Simulation summary

With PET-OMAD-S (machine-learned potential), we obtain for Ge4 Hf2 Mo3 in P21/c a bulk modulus of 171 GPa. Calculations on Mo1 Nb2 W1 in F-43m with GGA-PBEsol yield a bulk modulus of 243 GPa. With GGA-PBEsol, we obtain for Ag1 Au2 Cd3 Y3 in P-62m a bulk modulus of 87 GPa. With MACE-MPA-0 (machine-learned potential), we obtain for Cd1 Cu2 Se2 Si1 Te2 in Fmm2 a bulk modulus of 49 GPa. Calculations on rock-salt CdS in Fm-3m with rev-vdW-DF2 yield a bulk modulus of 74 GPa. Experimentally, CdS (greenockite, P63mc) has a bulk modulus of 60.7 GPa (single crystal, 298 K, adiabatic, constant electric field). With GGA-PBEsol, we obtain for K2Pd2CoS4 in Fmmm a bulk modulus of 28 GPa. With PET-MAD-S 1.6 (machine-learned potential), we obtain for Ag1 Se4 Y5 in C2/m a bulk modulus of 73 GPa. With GGA-PBEsol, we obtain for Cs2AuP in Cmcm a bulk modulus of 20 GPa.